Calculated properties

r²SCAN+SOC gives Sc₂TaCo₂ (Immm) a magnetic anisotropy constant of 0.34 MJ/m³ and a magnetic anisotropy energy of 0.090 meV per magnetic atom.
r²SCAN+SOC predicts that Y₂FeNi (Amm2) has a magnetic anisotropy constant of 0.041 MJ/m³ and a magnetic anisotropy energy of 0.022 meV per magnetic atom.
r²SCAN+SOC gives Sr₂Mn₂CuAs₂O₂ (I-4m2) a magnetic anisotropy constant of -0.18 MJ/m³.
r²SCAN+SOC predicts that RbK₂GdTa₂O₈ (P-3m1) has a magnetic anisotropy constant of -0.091 MJ/m³ and a magnetic anisotropy energy of -0.14 meV per magnetic atom.